substitutional In replacing one N atom at a depth of 4.8 Å beneath the N-terminated ε-TaN(10-11) surface by r2SCAN+rVV10 on rescaled rev-vdW-DF2 geometries (remark: the same calculation in rev-vdW-DF2 missed its lab check on pure metals; metastable, as a structure with a displaced host atom lies over 1 eV lower) => ΔE_sub, N replaced by In, references gaseous InH3 − 3/2 H2 (for In) and gaseous NH3 − 3/2 H2 (for N) 9.15 eV